formula  method  volume added by the dopant [Å³]  energy left once the dopant is taken out [eV]  volume change left once the dopant is taken out, in size [Å³]
B in a void on the film side of the a-Ti0.33(Si,Ge)0.67/Si0.5Ge0.5 interface (sample 4, site 2, neighbors: 1 Ti)  r2SCAN meta-GGA  1.29  0.0018  0.083